Calculated properties

At the r²SCAN+rVV10 level, orthorhombic K₂AgCl₃F [Immm, orthorhombic] shows an unscreened Drude plasma energy of 1.91 eV, a minimum principal-axis bare plasma energy ħω_p,min of 0.37 eV, a lowest plasmon energy ħω_pl of 2.14 eV, a transparency bandwidth above the plasmon resonance of 3.77 eV, a fraction of incident sunlight absorbed by an opaque specimen of 66 % and a visible light transmission (VLT) through a 10 nm film of 89 %.